Calculated properties

1. pristine W(110), reaction HfCpCl3 → Hf(C5H5)Cl2* + Cl* (HfCpCl3 = trichloro(cyclopentadienyl)hafnium) at a full inhibitor layer of acetic acid (bound by AcOH → C2H3O2* + ½ H2; 7.4 per nm²), lateral cell area: 1.48 nm²: r²SCAN+rVV10 (remark: not checked against measurements; the inhibitors move aside, over an unknown barrier) E_TS − E(separated reactants) 1.90 eV, activation barrier relative to the adsorbed state 2.49 eV, ΔE_rxn (separated reactants → adsorbed products) 1.09 eV
2. a-InGaZnO4 at a low density of 5.24 g/cm³, H atom (neighbours Zn at 1.74 Å (which has 4 O); nearest O at 2.22 and 2.39 Å) with the most spin in its sphere at interstitial H (charge 0; as H on metal; nearest metals Zn at 1.7 Å, Zn at 2.3 Å, Zn at 2.9 Å, Ga at 3.1 Å and In at 3.4 Å): HSE06 on r²SCAN geometries (remark: a learned potential made the glass; this form is never the stable one in HSE06) one-third of the trace of the ¹H hyperfine tensor 1105 MHz, ¹H hyperfine interaction along the principal axis of weakest coupling 1102 MHz, intermediate-magnitude principal value of the ¹H hyperfine tensor 1106 MHz, largest-magnitude principal value of the ¹H hyperfine tensor 1107 MHz
3. monoclinic (P21/c) Hf0.5Zr0.5O2 with Al on 12.5% of the cation sites, Ce on 6.25% of the cation sites and compensating vacancies on 3.12% of the O sites, stress-free, one quasi-random Hf13Zr13Al4Ce2O62 cell: r²SCAN+rVV10 (remark: not checked against measurements) smallest pseudocubic lattice constant 5.098 angstrom, intermediate pseudocubic lattice constant 5.146 angstrom, pseudocubic long-axis length 5.293 angstrom
4. bare TiN(100), bis(ethylcyclopentadienyl)ruthenium adsorbed on a full inhibitor layer of isopropanol (bound by iPrOH → C3H7O* + ½ H2; 5.0 per nm²), less one molecule per cell,, 1.78 nm² cell: transition-state theory on optB88-vdW//r²SCAN+rVV10 (remark: not checked against measurements; with estimated vibrations) Arrhenius parameter E_a of molecular desorption at 250 °C 0.86 eV, log10 of the rate coefficient for molecular desorption in s⁻¹ at 150 °C 7.9, log10 of the rate coefficient for molecular desorption in s⁻¹ at 250 °C 9.9, log10 of the rate coefficient for molecular desorption in s⁻¹ at 350 °C 11.2
5. the aqueous cleavage of the Ti-N bond of Ti(NH2)3-NHTi(NH2)3 (a cluster model of a nitrogen-rich nitride of Ti) by H3PO4, 3 further explicit waters, etchant at 1 mol/L, a path on which the metal first binds the new group: PBE0-D3(BJ)/SMD//B3LYP-D4 (remark: this method missed its lab check; rough, as its top isn't a saddle; the metal has fewer neighbors than in many solids, so may react far more easily than its film; the metal may hold too few waters; ωB97M-V's barriers on metals are below measured ones; forms with a further bridge, which can be much lower, were left out) effective activation Gibbs energy at 25 °C (maximum rise above the lowest preceding minimum, reactants included) 50.7 kJ/mol, log10 of the per-bond transition state theory rate in s⁻¹ at 25 °C in 1 M etchant 3.9
6. tetragonal O4SnSr2 (space group #138): DFT (PBEsol) static ε_r (at 0 K) 15
7. amorphous 4:2:3 indium-gallium-zinc oxide, O atom (bonded to 2 In and 1 Ga; 3.95 Å from the defect) at interstitial H (charge -1; as a hydroxyl; nearest metals Zn at 2.3 Å, Ga at 2.5 Å, Zn at 2.6 Å, In at 2.8 Å and Zn at 2.9 Å): LAK on r²SCAN geometries (remark: such values missed their lab check; a learned potential made the glass; it may ionize in a larger cell; metals trap two of the electrons, and in HSE06 such forms are almost never as stable as charge +1; includes a lasting rearrangement of the glass) ¹⁷O quadrupolar coupling constant C_Q 4.93 MHz
8. hydrogen-passivated (2×1) reconstruction of the germanium (001) surface, outside the reaction site, reaction Ge2H6(g) → GeH3* + GeH3* (dissociative adsorption) at the two atoms of one dimer (bare Ge and bare Ge), 2.56 nm² slab cell: r²SCAN+rVV10 (remark: this method missed its lab check on barriers; other bonds change too; the product isn't quite the equation's) reverse barrier 0.99 eV
9. amorphous 2:2:1 indium-gallium-zinc oxide, O atom (neighbours Ga at 1.95 Å (which has 5 O), Zn at 2.09 Å (5 O), In at 2.11 Å (5 O), In at 2.15 Å (6 O)), pristine, quenched model 6: HSE06 ΔSCF on r²SCAN geometries (remark: not checked against measurements; a learned potential made the glass) O 1s core-level binding energy shift relative to the O average in the defect-free film -0.12 eV
10. individual Bi atom on a free-standing 1H-MoSe2 membrane with a defect cut from its upper face by removing one Mo and three Se atoms bonded to it, at the saddle point for penetration through the sheet: r²SCAN+rVV10 z − z_mid, with z_mid the mid-plane of the sheet -0.88 angstrom, net Bader charge of Bi 0.42 e, Hirshfeld-partitioned spin magnetization on Bi 0.07 μ_B, N↑ − N↓ 1 μ_B, nearest-neighbor Bi–Se distance 2.72 angstrom, nearest-neighbor Bi–Mo distance 2.75 angstrom
11. a free-standing (010) film of 6 cation layers cut from polar orthorhombic (Pca21) Hf0.5Zr0.5O2, polar axis c, Hf and Zr in alternate planes, at +1.5% biaxial strain, bare: one-shot HSE06 on r²SCAN+rVV10 orbitals and geometries (remark: not checked against measurements; it may have no barrier to the lower form; only metastable; the k-mesh can miss a band edge) electron affinity from the bulk CBM, averaged over both surfaces 2.84 eV
12. gas-phase reaction Se(iBu)Cl → SeCl + iBu: PBE0-D3(BJ) Se-C bond distance to the departing ligand in the reactant complex 1.943 angstrom, sum of Wiberg-Mayer bond orders to the leaving ligand 0.99, relaxed force constant of the bond that breaks 239 N/m, Bader charge of the leaving ligand in the reactant -0.01 e, electronic dissociation energy to frozen fragments 308 kJ/mol
13. organosilica glass (SiCOH) with Si:CH3 = 3:2 (model composition Si27C18O45H54), reaction Si-CH3 + H2S → Si-SH + CH4 of one molecule with one Si-CH3 bond, pre-reactive complex, single site picked for low TS energy, d(Si–C) = 1.84 Å, attacked Si coordination 3 O + 1 C, leaving C coordination 3 H + 1 Si, angles to the bond at C = 109°, 112°, 112°: r²SCAN+rVV10 (remark: the glass is a bond-switching model) partial charge of the attacked silicon from Bader analysis 3.16 e, net Bader charge on the departing C -0.77 e, net Bader charge on the reacting molecule's S 0.11 e, partial charge (Bader) on the transferred H -0.04 e
14. O interstitial in amorphous In-Ga-Zn-O (In:Ga:Zn = 4:1:1), O_a–O_b peroxo species when q = 0, r(O_a–In) = 2.21, 2.24 Å, r(O_b–In) = 2.16, 2.19, 2.36 Å: hybrid DFT (HSE06) (remark: a learned potential made the glass; not checked against measurements, and a related check on crystals missed; a single hole may be bound too weakly; one site in one model; includes a lasting rearrangement of the glass) effective Hubbard correlation energy U of the defect -0.80 eV
15. Y,Nb co-doped antipolar orthorhombic Pbca HfO2 with 6.25% Y and 6.25% Nb on the cation sites, fully relaxed Hf28Y2Nb2O64 supercell, one special quasi-random structure: HSE06 on r²SCAN+rVV10 geometries (remark: not checked against measurements) calculated electronic band gap (counting any defect levels) 4.7 eV
16. ZrCp(NMe2)3 adsorbed on 4H-SiC(0001), with one OH on each top Si atom, coverage 1.02 × 10¹⁴ cm⁻², molecular state: RPBE-D3//r²SCAN+rVV10 (remark: not checked against measurements; an idealized termination) adsorption energy, negative when adsorption is favourable -0.76 eV
17. gaseous CI2, name: diiodomethylene: ωB97M-V//ωB97X-D3(BJ) spin degeneracy of the electronic ground state 1
18. aqueous half-reaction [RuO2F(OH)2]⁻ + H2O + 2 H⁺ + 2 e⁻ ⇌ [RuF(OH)4(H2O)]⁻: ωB97M-V/SMD//B3LYP-D4 with no outer waters (remark: this method missed its lab check; the method's mean absolute error on like measurements is 0.49 V; a closed shell was kept, though an open one is lower) standard redox potential (vs. SHE) 1.21 V
19. amorphous Al2O3 on amorphous InGaZnO4, mean line of the regular Al atoms inside the amorphous Al2O3 in a stack: r²SCAN ΔSCF on HSE06 geometries (remark: one small model of the interface) Al 2p core-electron binding energy (CEBE) relative to E_v of amorphous InGaZnO4, after one-point calibration to experiment 72.63 eV
20. aqueous conversion of [Hg(NH3)2(H2O)3]²⁺ (trigonal bipyramidal, singlet) to [Hg(NH3)2(H2O)2]²⁺ (seesaw, singlet), balanced with H2O(l): r²SCAN-D4/SMD//B3LYP-D4 with no outer waters (remark: not checked against measurements) standard Gibbs free energy change at 25 °C -5.0 kJ/mol
21. first intermediate in the aqueous cleavage of the Si-O bond of SiF3-OSiH3 (a cluster model of SiO2) by HF with H3PO4, 3 further explicit waters, etchant at 1 mol/L, its parts already together, associative path; at this point: adduct: B3LYP-D4/C-PCM Si-O bond distance (bond to the leaving group) 1.664 angstrom
22. RuAl (space group Pm-3m), interstitial N, most stable site, N next to 2 Al and 4 Ru: DFT (r2SCAN) N Bader charge -1.69 e, Bader atomic volume of nitrogen 9.3 Å^3
23. pristine Cu(111), reaction Ru(EtCp)2 → C14H17Ru* + H* (by C-H scission; Ru(EtCp)2 = bis(ethylcyclopentadienyl)ruthenium) at a full inhibitor layer of CF3COOH (bound by CF3COOH → C2O2F3* + ½ H2; 6.1 per nm²), less one molecule per cell,, 1.48 nm² surface unit cell, gas-phase pressure of 10 Pa: transition-state theory on r²SCAN+rVV10 (remark: not checked against measurements; assumes that the H is carried off; the adsorbed precursor is ionized, so this holds only at about one per cell; with estimated vibrations) log₁₀ of the net reaction rate per surface site (s⁻¹) at 150 °C, side reactions ignored -4.5, log₁₀ of the net reaction rate per surface site (s⁻¹) at 250 °C, side reactions ignored -3.8, log₁₀ of the net reaction rate per surface site (s⁻¹) at 350 °C, side reactions ignored -3.2
24. amorphous Al2O3 with 7.2 OH per nm², reaction O-H* + MoO2Cl2 → O-MoO2Cl* + HCl at a full inhibitor layer of benzotriazole (bound by benzotriazole + OH* → C6H4N3* + H2O; 3.6 per nm²), 1.11 nm² cell: r²SCAN+rVV10 (remark: one patch of a glass that a learned potential made; the slab has a lower form) TS bond length of the reacting H–Cl pair 1.45 angstrom, TS bond length of the reacting Mo–O pair 2.06 angstrom, TS bond length of the reacting O–H pair 1.35 angstrom, TS bond length of the reacting Mo–Cl pair 3.35 angstrom